First-principles data

Crystal  Space group  System  Functional  Remark  Formation energy [eV]  measured
Si7Ge3Sn4  No. 1  neutral tin-on-germanium antisite (SnGe) (next to 4 Sn), 28-atom host supercell, chemical potentials taken from the elemental phases  mBEEF  doubtful: it includes the strain energy of another functional's geometry  0.34  -
CuV12Ge3  No. 47  neutral vanadium-site vacancy (v_V) (site 1 of 5), 32-atom host supercell, chemical potentials taken from the elemental phases  SOGGA11  doubtful: it includes the strain energy of another functional's geometry  1.04  -
PbK2SeTe  No. 11  neutral tellurium-on-selenium antisite (TeSe), 40-atom host supercell, chemical potentials taken from the elemental phases  PBEsol  -  0.49  -
Ca3Mg2Ag  P4/mmm  neutral Ca vacancy (13-fold site), 24-atom cell, from the pure elements  LAK  doubtful: it includes the strain energy of another functional's geometry  1.17  -
Nb4Ba5LiO15  No. 166  neutral barium-site vacancy (VBa) (site 1 of 3), 25-atom host supercell, chemical potentials taken from the elemental phases  SevenNet-l3i5 (machine-learned potential)  -  6.04  -
Hf5S3Se5Te2  No. 156  neutral selenium-on-sulfur antisite (SeS) (site 3 of 3), 45-atom host supercell, chemical potentials taken from the elemental phases  r²SCAN+D3(BJ)  -  0.45  -
FeAlF6  R-3  neutral Al vacancy, 32-atom cell, from the pure elements  HSE06  -  16.25  -
Na3GaF6  R-3  neutral F interstitial, 30-atom cell, from the pure elements  PBEsol  -  0.78  -
BC8 silicon  -  neutral vacancy (VSi), 32-atom host supercell, chemical potentials taken from the elemental phases  MACE-MPA-0 (machine-learned potential)  -  1.76  Si (Fd-3m): vacancy formation energy 4 eV (single crystal, approximate value, deduced from VH4 complex concentration, quenching of hydrogen-doped samples)
ZnSnMg2O4  No. 6  neutral zinc-on-magnesium antisite (ZnMg) (site 1 of 2), 32-atom host supercell, chemical potentials taken from the elemental phases  r²SCAN+rVV10  -  2.48  -
AlGaBeTe4  No. 82  neutral gallium-on-aluminum antisite (GaAl), 35-atom host supercell, chemical potentials taken from the elemental phases  LDA  doubtful: it includes the strain energy of another functional's geometry  0.31  -
MgY2GeO6  R-3  neutral Mg vacancy, 40-atom cell, from the pure elements  r²SCAN+rVV10  -  9.60  -
OsCl4  Cmmm  neutral Cl vacancy (1-fold site), 30-atom cell, Os-rich  rVV10  -  1.60  -
SnTaZr2Se8  -  neutral selenium-site vacancy (VSe) (site 4 of 8) in a sheet, 36-atom host supercell, chemical potentials taken from the elemental phases  PET-OMAD-S (machine-learned potential)  -  2.22  -
Ga5InP4As2  No. 21  neutral interstitial gallium (Ga_i), 24-atom host supercell, chemical potentials taken from the elemental phases  PET-MAD-S 1.6 (machine-learned potential)  -  2.97  -
TaHf4SSe9  No. 1  neutral hafnium-site vacancy (VHf) (site 2 of 4), 30-atom host supercell, chemical potentials taken from the elemental phases  HSE06+D3(BJ)  doubtful: it includes the strain energy of another functional's geometry  6.06  -
PdPtTiMg  No. 216  neutral platinum-site vacancy (VPt), 32-atom host supercell, chemical potentials taken from the elemental phases  TM  -  2.57  -
Pd3RhCa4  No. 123  neutral palladium-site vacancy (VPd) (site 3 of 3), 32-atom host supercell, chemical potentials taken from the elemental phases  vdW-DF-cx  doubtful: it includes the strain energy of another functional's geometry  0.99  -
Nb2HfSr3O9  No. 123  neutral strontium-site vacancy (VSr) (site 1 of 2), 30-atom host supercell, chemical potentials taken from the elemental phases  r2SCAN  -  2.51  -
MnCuTlSe2  No. 119  neutral selenium-site vacancy (VSe), 25-atom host supercell, chemical potentials taken from the elemental phases  optB88-vdW  not the ground state; doubtful: it includes the strain energy of another functional's geometry  3.13  -
Pd6LaTe2  No. 8  neutral palladium-on-tellurium antisite (PdTe) (5-fold site), 36-atom host supercell, chemical potentials taken from the elemental phases  r2SCAN  -  2.40  -
Ba3Cu4P4  P-3m1  neutral P interstitial, 33-atom cell, from the pure elements  r2SCAN  -  0.26  -
VPd9Zn2  P4/mmm  neutral Zn vacancy, 48-atom cell, from the pure elements  HSE06  doubtful: it includes the strain energy of another functional's geometry  2.97  -
Ta2Sr3O7  No. 139  neutral oxygen-site vacancy (VO) (site 3 of 3), 24-atom host supercell, chemical potentials taken from the elemental phases  HSE06  doubtful: it includes the strain energy of another functional's geometry  5.92  -
Hg2Cd4Se5Te  No. 8  neutral tellurium-on-selenium antisite (TeSe) (site 5 of 5), 36-atom host supercell, chemical potentials taken from the elemental phases  HSE06  doubtful: it includes the strain energy of another functional's geometry  0.34  -
InAl3As3Sb  Amm2  neutral Al vacancy (next to 2 As and 2 Sb), 32-atom cell, from the pure elements  LDA  doubtful: it includes the strain energy of another functional's geometry  3.29  -
Nb2Ti2BaO6  No. 123  neutral titanium-site vacancy (VTi), 33-atom host supercell, chemical potentials taken from the elemental phases  PBEsol  -  4.57  -
NiPdCo4Fe6  No. 10  neutral interstitial nitrogen atom (N_i), 24-atom host supercell, chemical potentials taken from the elemental phases  PET-OMat-S (machine-learned potential)  -  -0.04  -
Y8P3S4  No. 12  neutral yttrium-site vacancy (VY) (next to 3 P and 3 S), 30-atom host supercell, chemical potentials taken from the elemental phases  r²SCAN+SOC  doubtful  3.42  -
Al6PtBa  No. 123  neutral aluminum-site vacancy (VAl) (5-fold site), 32-atom host supercell, chemical potentials taken from the elemental phases  PBEsol  -  1.33  -
Al2Ga5As6Sb  No. 8  neutral antimony-on-arsenic antisite (SbAs) (site 6 of 6), 42-atom host supercell, chemical potentials taken from the elemental phases  r2SCAN  -  0.60  -
Ga2LaSr  No. 2  neutral gallium-on-lanthanum antisite (GaLa), 32-atom host supercell, chemical potentials taken from the elemental phases  vdW-DF-cx  doubtful: it includes the strain energy of another functional's geometry  1.46  -